Calculated properties

acetylacetone (enol) adsorbed on Si(111), with one Cl on each top Si atom, coverage 0.87 per nm², intact; r²SCAN+rVV10; closest-contact distance between adsorbate O and surface Cl atoms not bonded to each other 3.16 angstrom